Calculated properties

YMgPb [P63/mmc] by r2SCAN meta-GGA -> volume 25.7 Å³ per atom
tetragonal AlHgLi₂ [#123] by DFT (PBEsol) -> volume 16.0 Å³ per atom
CuSeCN [P63mc] by r2SCAN meta-GGA -> volume 19.5 Å³ per atom
rhombohedral Pd₂TlS₃ [#166] by r2SCAN meta-GGA -> volume 22.0 Å³ per atom